| Formula | Space group | Method | Result |
|---|---|---|---|
| Mg3Cu3Bi4 | P-43m, #215 | PBE | ΔEf 0.13 eV per atom |
| Sr2HfRuO6 | I4/m | PBEsol | volume per atom 12.7 Å3/atom |
| Co2AuGe2 | Pmma | PBE | ΔEf -0.07 eV per atom |
| Pb2FeNbO6 | Amm2 | PBE | magnetic moment per atom 0.43 μB per atom |
| Si2GeSn | P3m1, #156 | PET-MAD-S 1.6 (machine-learned potential) | ΔEf 0.12 eV per atom |
| HfSiGe2 | R3m | PET-MAD-S 1.6 (machine-learned potential) | ΔEf 0.33 eV per atom |
| Li5ZrNAs2 | P4/mmm, #123 | r2SCAN | calculated band-gap energy 0.00 eV |
| K2TaSbO6 | P4/mmm, #123 | SCAN | CBM effective mass 0.25 m_e |